gas-phase reaction Al(N(CH3)2)2(CH3O) → Al(N(CH3)2)(CH3N)(CH3O) + CH3 by a collision-limit estimate on CCSD(T)//PBE0-D3(BJ) with Lindemann falloff (remark: not checked against measurements) => log10 of an upper bound on the rate constant in s⁻¹ (300 °C, in 100 Pa of N2) -13.4
the gas-phase reaction Al(C2H5)2(MeCp) → Al(C2H5)2 + MeCp by a collision-limit estimate on CCSD(T)//PBE0-D3(BJ) with Lindemann falloff (remark: not checked against measurements) => log10 of an upper bound on the rate constant in s⁻¹ (300 °C, in 100 Pa of N2) -9.6
gas-phase reaction SiH4 → SiH3 + H by a collision-limit estimate on CCSD(T)//PBE0-D3(BJ) with Lindemann falloff (remark: not checked against measurements) => log10 of an upper bound on the rate constant in s⁻¹ (300 °C, in 100 Pa of N2) -21.2
the gas-phase reaction CHICO → CHCO + I by a collision-limit estimate on r2SCAN-D4//PBE0-D3(BJ) with Lindemann falloff (remark: not checked against measurements) => log10 of an upper bound on the rate constant in s⁻¹ (300 °C, in 100 Pa of N2) -6.3
gas-phase reaction Al(CH3CH(CH2)CH3)Br2 → AlBr2 + CH3CH(CH2)CH3 by a collision-limit estimate on r2SCAN-D4//PBE0-D3(BJ) with Lindemann falloff (remark: not checked against measurements) => log10 of an upper bound on the rate constant in s⁻¹ (300 °C, in 100 Pa of N2) -7.4
the gas-phase reaction Al(CH3CH(CH2)CH3)2(CH3) → Al(CH3CH(CH2)CH3)2 + CH3 by a collision-limit estimate on ωB97M-V//PBE0-D3(BJ) with Lindemann falloff (remark: not checked against measurements) => log10 of an upper bound on the rate constant in s⁻¹ (300 °C, in 100 Pa of N2) -14.9
gas-phase reaction Al(C2H5)Br2 → Al(C2H5)Br + Br by a collision-limit estimate on PBE0-D3(BJ) with Lindemann falloff (remark: not checked against measurements) => log10 of an upper bound on the rate constant in s⁻¹ (300 °C, in 100 Pa of N2) -20.1
gas-phase reaction CH2CCCCH2 → CH2CCCCH + H by a collision-limit estimate on ωB97M(2)//PBE0-D3(BJ) with Lindemann falloff (remark: not checked against measurements) => log10 of an upper bound on the rate constant in s⁻¹ (300 °C, in 100 Pa of N2) -13.1
gas-phase reaction Al(MeCp)(CH3)2 → Al(MeCp)(CH3) + CH3 by a collision-limit estimate on ωB97M(2)//PBE0-D3(BJ) with Lindemann falloff (remark: not checked against measurements) => log10 of an upper bound on the rate constant in s⁻¹ (300 °C, in 100 Pa of N2) -11.2
gas-phase reaction N(CH3)3 → N(CH3)2 + CH3 by a collision-limit estimate on r2SCAN-D4//PBE0-D3(BJ) with Lindemann falloff (remark: not checked against measurements) => log10 of an upper bound on the rate constant in s⁻¹ (300 °C, in 100 Pa of N2) -6.7
the gas-phase reaction CH3CH2CH3 → C2H5 + CH3 by a collision-limit estimate on CCSD(T)//PBE0-D3(BJ) with Lindemann falloff (remark: not checked against measurements) => log10 of an upper bound on the rate constant in s⁻¹ (300 °C, in 100 Pa of N2) -14.1
gas-phase reaction Al(CH3)Br2 → AlBr2 + CH3 by a collision-limit estimate on r2SCAN-D4//PBE0-D3(BJ) with Lindemann falloff (remark: not checked against measurements) => log10 of an upper bound on the rate constant in s⁻¹ (300 °C, in 100 Pa of N2) -11.4
gas-phase reaction SiI2(CH3)2 → SiI(CH3)2 + I by a collision-limit estimate on ωB97M(2)//PBE0-D3(BJ) with Lindemann falloff (remark: not checked against measurements) => log10 of an upper bound on the rate constant in s⁻¹ (300 °C, in 100 Pa of N2) -12.2
the gas-phase reaction HMe-amd → CH3NC(CH3)NH + CH3, HMe-amd: N,N'-dimethylacetamidine by a collision-limit estimate on ωB97M-V//PBE0-D3(BJ) with Lindemann falloff (remark: not checked against measurements) => log10 of an upper bound on the rate constant in s⁻¹ (300 °C, in 100 Pa of N2) -11.7
the gas-phase reaction AlH2(Me-amd) → AlH + HMe-amd, HMe-amd: N,N'-dimethylacetamidine, Me-amd: N,N'-dimethylacetamidinate by transition-state theory on ωB97M(2)//PBE0-D3(BJ) with Lindemann falloff (remark: the same calculation in ωB97M-V missed its lab check on main-group rates; the saddle lies below the separated products; a bond opens before this saddle, over an unknown barrier) => log10 of an upper bound on the rate constant in s⁻¹ (300 °C, in 100 Pa of N2) -11.4
gas-phase reaction cyclo[CH2CH2CH2CH2CH2CH2CH2CH2] → cyclo[CH2CH2CH2CH2CH2CH2CH2CH] + H by a collision-limit estimate on ωB97M-V//PBE0-D3(BJ) with Lindemann falloff (remark: not checked against measurements) => log10 of an upper bound on the rate constant in s⁻¹ (300 °C, in 100 Pa of N2) -18.1